Simulation summary

Nb3Br8, W at the Nb position (W_{Nb}) in a sheet, site fraction 1/9
functional: r2SCAN+SOC
remark: doubtful: the average over energy may be far from the value at the Fermi level itself, and can even change the other way
electronic DOS in a window of about ±0.4 eV centered on the Fermi energy: 0.218 states/eV per atom

WAlO4 in I41/a, tetragonal
functional: AM05
electronic DOS in a window of about ±0.4 eV centered on the Fermi energy: 0.462 states/eV per atom

beta-MoGe2 in I4/mmm, Pb substituting for Mo, 11.1% Pb
functional: HSE06
electronic DOS in a window of about ±0.4 eV centered on the Fermi energy: 0.246 states/eV per atom

Mn2FeAl in Fm-3m, cubic
functional: mBEEF
remark: not the ground state
electronic DOS in a window of about ±0.4 eV centered on the Fermi energy: 0.638 states/eV per atom
spin polarization near the Fermi level: 35.15 %
largest single-site spin moment (m_max): 3.192 μB

Ca3AuAl3Ge2 in P31m, trigonal, neutral Ge antisite on the Ca site (Ge_{Ca}), 27 atoms/cell
functional: HSE06
electronic DOS in a window of about ±0.4 eV centered on the Fermi energy: 0.146 states/eV per atom

HfCr2Al5 in C2/m, monoclinic, neutral Hf antisite on the Al site (Hf_{Al}) (next to 8 Al and 4 Hf), 32 atoms/cell
functional: HSEsol+SOC
electronic DOS in a window of about ±0.4 eV centered on the Fermi energy: 0.398 states/eV per atom

Nb10Si7 in P-31m, neutral Nb interstitial, 34-atom cell
functional: HSEsol
remark: doubtful: the average over energy may be far from the value at the Fermi level itself, and can even change the other way
electronic DOS in a window of about ±0.4 eV centered on the Fermi energy: 0.392 states/eV per atom

WCrMn4 in F-43m, cubic, Mo at the W position (Mo_{W}), site fraction 1/4
functional: r2SCAN
electronic DOS in a window of about ±0.4 eV centered on the Fermi energy: 1.293 states/eV per atom

HfFeB4 in Cmmm, orthorhombic, neutral Fe antisite on the B site (Fe_{B}) (site 1 of 3), 24 atoms/cell
functional: rMS-RPBEl
electronic DOS in a window of about ±0.4 eV centered on the Fermi energy: 0.391 states/eV per atom

La2Ni3IrSn4 in P-4m2, tetragonal
functional: BEEF-vdW
electronic DOS in a window of about ±0.4 eV centered on the Fermi energy: 0.678 states/eV per atom

Ti5Nb3C2N6 in Pm, monoclinic, Hf at the Nb position (Hf_{Nb}) (next to 1 C and 5 N), site fraction 1/6
functional: r2SCAN+SOC
electronic DOS in a window of about ±0.4 eV centered on the Fermi energy: 0.379 states/eV per atom

Hf2FeN2 in I4/mmm, tetragonal
functional: r2SCAN
electronic DOS in a window of about ±0.4 eV centered on the Fermi energy: 0.436 states/eV per atom
spin polarization near the Fermi level: -36.91 %
largest single-site spin moment (m_max): 1.885 μB

InGa3PSb3 in R3m, Ge substituting for Ga, 1 in 12
functional: PBEsol
electronic DOS in a window of about ±0.4 eV centered on the Fermi energy: 0.127 states/eV per atom

Ca2Pt3AlSi4 in C222, orthorhombic, Pd at the Pt position (Pd_{Pt}) (4-fold site), site fraction 1/9
functional: PBEsol
electronic DOS in a window of about ±0.4 eV centered on the Fermi energy: 0.353 states/eV per atom

Cu2SiTe3 in Cm, monoclinic, neutral Si antisite on the Te site (Si_{Te}) (next to 2 Cu and 2 Si), 30 atoms/cell
functional: r2SCAN+SOC
electronic DOS in a window of about ±0.4 eV centered on the Fermi energy: 0.271 states/eV per atom

In6AsSb5 in P4mm, tetragonal
functional: rMS-RPBEl
electronic DOS in a window of about ±0.4 eV centered on the Fermi energy: 0.414 states/eV per atom